Simulation summary

## Zn4P6ON12 (I-43m), p-type conduction
r2SCAN with spin–orbit coupling results
thermoelectric power (TEP) at 600 K with doping of 1e+18 per cubic centimetre: 802 μV K⁻¹
thermoelectric power (TEP) at 600 K with doping of 1e+19 per cubic centimetre: 603 μV K⁻¹
thermoelectric power (TEP) at 600 K with doping of 1e+20 per cubic centimetre: 405 μV K⁻¹
thermoelectric power (TEP) at 600 K with doping of 1e+21 per cubic centimetre: 207 μV K⁻¹

## ordered AgInTe0.5Se1.5 (C2), p-type conduction
HSE06 with spin–orbit coupling results
thermoelectric power (TEP) at 600 K with doping of 1e+18 per cubic centimetre: 571 μV K⁻¹
thermoelectric power (TEP) at 600 K with doping of 1e+19 per cubic centimetre: 377 μV K⁻¹
thermoelectric power (TEP) at 600 K with doping of 1e+20 per cubic centimetre: 205 μV K⁻¹
thermoelectric power (TEP) at 600 K with doping of 1e+21 per cubic centimetre: 85 μV K⁻¹

## BaGaF5 (P212121), electrons
HSE06 with spin–orbit coupling results
thermoelectric power (TEP) at 600 K with doping of 1e+18 per cubic centimetre: -509 μV K⁻¹
thermoelectric power (TEP) at 600 K with doping of 1e+19 per cubic centimetre: -313 μV K⁻¹
thermoelectric power (TEP) at 600 K with doping of 1e+20 per cubic centimetre: -136 μV K⁻¹

## barium dioxide (Cmce), p-type conduction
HSE06 with spin–orbit coupling results
remark: The holes are so heavy that they may hop rather than move in bands, which the calculation assumes
thermoelectric power (TEP) at 600 K with doping of 1e+18 per cubic centimetre: 768 μV K⁻¹
thermoelectric power (TEP) at 600 K with doping of 1e+19 per cubic centimetre: 570 μV K⁻¹
thermoelectric power (TEP) at 600 K with doping of 1e+20 per cubic centimetre: 371 μV K⁻¹
thermoelectric power (TEP) at 600 K with doping of 1e+21 per cubic centimetre: 173 μV K⁻¹

## Sr2BiInO6 (P21/c), conduction electrons
HSE06 with spin–orbit coupling results
thermoelectric power (TEP) at 600 K with doping of 1e+18 per cubic centimetre: -475 μV K⁻¹
thermoelectric power (TEP) at 600 K with doping of 1e+19 per cubic centimetre: -280 μV K⁻¹
thermoelectric power (TEP) at 600 K with doping of 1e+20 per cubic centimetre: -112 μV K⁻¹

## Y3NbO7 (C2221), conduction electrons
HSE06 with spin–orbit coupling results
thermoelectric power (TEP) at 600 K with doping of 1e+18 per cubic centimetre: -685 μV K⁻¹
thermoelectric power (TEP) at 600 K with doping of 1e+19 per cubic centimetre: -487 μV K⁻¹
thermoelectric power (TEP) at 600 K with doping of 1e+20 per cubic centimetre: -294 μV K⁻¹
thermoelectric power (TEP) at 600 K with doping of 1e+21 per cubic centimetre: -125 μV K⁻¹

## C8HCsN4O2 (P-1), p-type conduction
r2SCAN with spin–orbit coupling results
thermoelectric power (TEP) at 600 K with doping of 1e+18 per cubic centimetre: 740 μV K⁻¹
thermoelectric power (TEP) at 600 K with doping of 1e+19 per cubic centimetre: 542 μV K⁻¹
thermoelectric power (TEP) at 600 K with doping of 1e+20 per cubic centimetre: 344 μV K⁻¹
thermoelectric power (TEP) at 600 K with doping of 1e+21 per cubic centimetre: 146 μV K⁻¹

## La6Al2SiS14 (P3), conduction electrons
HSE06 with spin–orbit coupling results
thermoelectric power (TEP) at 600 K with doping of 1e+18 per cubic centimetre: -602 μV K⁻¹
thermoelectric power (TEP) at 600 K with doping of 1e+19 per cubic centimetre: -404 μV K⁻¹
thermoelectric power (TEP) at 600 K with doping of 1e+20 per cubic centimetre: -210 μV K⁻¹
thermoelectric power (TEP) at 600 K with doping of 1e+21 per cubic centimetre: -42 μV K⁻¹

## barium diuranate (I41/amd), conduction electrons
r2SCAN with spin–orbit coupling results
remark: The electrons are so heavy that they may hop rather than move in bands, which the calculation assumes
thermoelectric power (TEP) at 600 K with doping of 1e+18 per cubic centimetre: -819 μV K⁻¹
thermoelectric power (TEP) at 600 K with doping of 1e+19 per cubic centimetre: -621 μV K⁻¹
thermoelectric power (TEP) at 600 K with doping of 1e+20 per cubic centimetre: -423 μV K⁻¹
thermoelectric power (TEP) at 600 K with doping of 1e+21 per cubic centimetre: -224 μV K⁻¹

## AgTiF5 (Immm), electrons
HSE06 with spin–orbit coupling results
thermoelectric power (TEP) at 600 K with doping of 1e+18 per cubic centimetre: -785 μV K⁻¹
thermoelectric power (TEP) at 600 K with doping of 1e+19 per cubic centimetre: -586 μV K⁻¹
thermoelectric power (TEP) at 600 K with doping of 1e+20 per cubic centimetre: -388 μV K⁻¹
thermoelectric power (TEP) at 600 K with doping of 1e+21 per cubic centimetre: -197 μV K⁻¹

## AgIn(SO4)2 (C2/m), conduction electrons
HSE06 with spin–orbit coupling results
thermoelectric power (TEP) at 600 K with doping of 1e+18 per cubic centimetre: -494 μV K⁻¹
thermoelectric power (TEP) at 600 K with doping of 1e+19 per cubic centimetre: -299 μV K⁻¹
thermoelectric power (TEP) at 600 K with doping of 1e+20 per cubic centimetre: -124 μV K⁻¹

## CaTa2O6 (C2/m), holes
HSE06 with spin–orbit coupling results
thermoelectric power (TEP) at 600 K with doping of 1e+18 per cubic centimetre: 770 μV K⁻¹
thermoelectric power (TEP) at 600 K with doping of 1e+19 per cubic centimetre: 572 μV K⁻¹
thermoelectric power (TEP) at 600 K with doping of 1e+20 per cubic centimetre: 376 μV K⁻¹
thermoelectric power (TEP) at 600 K with doping of 1e+21 per cubic centimetre: 200 μV K⁻¹

## YMoN3 (C2/c), conduction electrons
HSE06 with spin–orbit coupling results
thermoelectric power (TEP) at 600 K with doping of 1e+18 per cubic centimetre: -744 μV K⁻¹
thermoelectric power (TEP) at 600 K with doping of 1e+19 per cubic centimetre: -546 μV K⁻¹
thermoelectric power (TEP) at 600 K with doping of 1e+20 per cubic centimetre: -350 μV K⁻¹
thermoelectric power (TEP) at 600 K with doping of 1e+21 per cubic centimetre: -166 μV K⁻¹

## ScPtP (Pnma), conduction electrons
HSE06 with spin–orbit coupling results
thermoelectric power (TEP) at 600 K with doping of 1e+18 per cubic centimetre: -16 μV K⁻¹
thermoelectric power (TEP) at 600 K with doping of 1e+19 per cubic centimetre: -17 μV K⁻¹
thermoelectric power (TEP) at 600 K with doping of 1e+20 per cubic centimetre: -28 μV K⁻¹
thermoelectric power (TEP) at 600 K with doping of 1e+21 per cubic centimetre: -31 μV K⁻¹

## tantalum(IV) oxide (I41/a), p-type conduction
r2SCAN with spin–orbit coupling results
remark: The undoped crystal's own electrons and holes change the coefficient by 10 μV/K or more up to 10¹⁸ per cm³ at 300 K, up to 10²⁰ at 600 K and up to 10²⁰ at 900 K, and the second set's often at heavier doping and lower temperature too. Those values, of which some even have their sign reversed, hang on the gap, and on giving electrons and holes the same relaxation time. r2SCAN usually makes a gap too narrow. HSE06 gives these bands a gap of 1.07 eV
thermoelectric power (TEP) at 600 K with doping of 1e+18 per cubic centimetre: -277 μV K⁻¹
thermoelectric power (TEP) at 600 K with doping of 1e+19 per cubic centimetre: -60 μV K⁻¹
thermoelectric power (TEP) at 600 K with doping of 1e+20 per cubic centimetre: 350 μV K⁻¹
thermoelectric power (TEP) at 600 K with doping of 1e+21 per cubic centimetre: 181 μV K⁻¹

## ordered Mg0.5Zn0.5S (Pmn21), conduction electrons
HSE06 with spin–orbit coupling results
thermoelectric power (TEP) at 600 K with doping of 1e+18 per cubic centimetre: -401 μV K⁻¹
thermoelectric power (TEP) at 600 K with doping of 1e+19 per cubic centimetre: -210 μV K⁻¹
thermoelectric power (TEP) at 600 K with doping of 1e+20 per cubic centimetre: -69 μV K⁻¹